r²SCAN+rVV10 predicts that a C atom (in C11H10Co2O5; bonded to O and Co, and to 3 Co of the surface; one of 3 alike) of the adsorbed product of the step CCTBA → CO* + C11H10Co2O5* (CCTBA dissociates at its Co-C bond) on bare (0001)-oriented cobalt surface (adsorbed at a surface density of 1.19 × 10¹⁴ per cm²) (remark: the product may have lower forms) has a bond length d(C-O) of 1.21 angstrom, a bond length d(C-Co) of 1.81 angstrom, a minimum C–Co bond distance to the substrate of 2.15 angstrom, a maximum C–Co bond distance to the substrate of 2.18 angstrom and a height z (z = 0 at the top heavy atom of the adsorbate-free surface) of 1.7 angstrom.
r²SCAN+rVV10 gives a C atom (bonded to O and 2 C) of intact adsorbed acetylacetone (enol) on bare β-Ga2O3(010) (coverage 0.73 per nm²) (remark: the surface is metastable, as it has a lower form; at best metastable, as a reacted form is lower; a bond of the surface opens) a bond length d(C-O) of 1.27 angstrom, a smallest bond length d(C–C) of 1.42 angstrom, a max. C-C bond distance of 1.49 angstrom and a height z (z = 0 at the top heavy atom of the adsorbate-free surface) of 2.0 angstrom.
r²SCAN+rVV10 predicts that a C atom (bonded to O and 2 C; one of 2 alike) of intact adsorbed hexafluoroacetylacetone (enol) on wurtzite ZnO(10-10) face after fluorination to 11.9 F atoms per nm² (adsorbed at a surface density of 0.75 × 10¹⁴ per cm²) (remark: the surface is metastable, as it has a lower form; at best metastable, as a reacted form is lower; a bond of the surface opens) has a bond length d(C-O) of 1.26 angstrom, a smallest bond length d(C–C) of 1.40 angstrom, a max. C-C bond distance of 1.54 angstrom and a height z (z = 0 at the top heavy atom of the adsorbate-free surface) of 1.8 angstrom.
r²SCAN+rVV10 predicts that a C atom (in C6H5CoO; bonded to O and Co, and to Pd of the surface) of the adsorbed product of the step CoCp(CO)2 → Co(C5H5)(CO)* + CO* on bare Pd(111) (coverage 0.95 per nm²) (remark: may be in another magnetic state; the product may have lower forms) has a bond length d(C-O) of 1.18 angstrom, a bond length d(C-Co) of 1.82 angstrom, a C(adsorbate)-Pd(surface) bond distance of 2.02 angstrom and a height z (z = 0 at the top heavy atom of the adsorbate-free surface) of 2.0 angstrom.
r²SCAN+rVV10 predicts that a C atom (bonded to O and Co) of intact adsorbed Co(CO)3(NO) on bare (111)-oriented copper surface (adsorbed at a surface density of 1.14 × 10¹⁴ per cm²) has a bond length d(C-O) of 1.14 angstrom, a bond length d(C-Co) of 1.77 angstrom and a height z (z = 0 at the top heavy atom of the adsorbate-free surface) of 3.5 angstrom.
r²SCAN+rVV10 predicts that a C atom (in C3NiO3; bonded to O and Ni) of the adsorbed product of the step Ni(CO)4 → Ni(CO)3* + CO* on bare (111)-oriented iridium surface (adsorbed at a surface density of 0.98 × 10¹⁴ per cm²) (remark: the product may have lower forms) has a bond length d(C-O) of 1.14 angstrom, a bond length d(C-Ni) of 1.76 angstrom and a height z (z = 0 at the top heavy atom of the adsorbate-free surface) of 3.6 angstrom.
r²SCAN+rVV10 gives a C atom (bonded to O and Co, and to O of the surface) of intact adsorbed dicobalt hexacarbonyl tert-butylacetylene on bare monoclinic HfO2(-111) (coverage 0.76 per nm²) (remark: at best metastable, as a reacted form is lower) a bond length d(C-O) of 1.27 angstrom, a bond length d(C-Co) of 1.92 angstrom, a C(adsorbate)-O(surface) bond distance of 1.32 angstrom and a height z (z = 0 at the top heavy atom of the adsorbate-free surface) of 1.3 angstrom.
PBEsol at r²SCAN's lattice predicts that C on O's site next to Sc on Hf's site in HfZrO4 (Pc) (polar orthorhombic phase, Hf and Zr in alternate (001) planes, charge -1, at a 3-fold site of O, C1 symmetry) has a length of the defect's C-O bond of 1.492 angstrom.
r²SCAN+rVV10 gives a C atom (bonded to O and 2 C; one of 2 alike) of intact adsorbed acetylacetone (enol) on clean Cu$_2$O(111) slab (adsorbed at a surface density of 0.81 × 10¹⁴ per cm²) (remark: another termination may be more stable; the surface is metastable, as it has a lower form; includes a rearrangement of the slab) a bond length d(C-O) of 1.27 angstrom, a smallest bond length d(C–C) of 1.41 angstrom, a max. C-C bond distance of 1.49 angstrom and a height z (z = 0 at the top heavy atom of the adsorbate-free surface) of 2.2 angstrom.